Calculated properties

| compound | case | functional | ε(0/2-) − E$_{v}$ [eV] | E$_{c}$ − ε(0/2-) [eV] |
|---|---|---|---|---|
| beta-Si$_{3}$N$_{4}$ | Sn substitutional on Si | DD-RSH-CAM | 5.08 | 1.80 |